Calculated properties

the gas-phase protolysis IrH(PF3)4 + HCl → IrCl(PF3)4 + H2 was studied in ωB97X-D3(BJ), where its Ir-Cl distance (new bond in the first product) equals 2.40 Å, its Ir-Cl Mayer bond order (new bond in the first product) equals 0.65, its Hirshfeld charge on the Ir in the first product equals -0.18 e, its H-H distance (new bond in the second product) equals 0.76 Å and its H-H Mayer bond order (new bond in the second product) equals 1.00.